Simulation summary

Si(111) with a single hydrogen atom chemisorbed on each first-layer silicon atom, etch step (*Si)SiHCl2 + H2O(g) → *SiH + SiHCl2(OH)(g) (H2O breaking the last Si-Si back bond), 1.15 nm² supercell by r2SCAN+rVV10 (remark: its k-points omit Γ, so the gap may be too wide) → highest occupied level of the slab (before the step, relative to vacuum) -5.32 eV, lowest unoccupied level of the slab (before the step, relative to vacuum) -3.88 eV, highest occupied level of the slab (after the step, with any gaseous product gone, relative to vacuum) -5.05 eV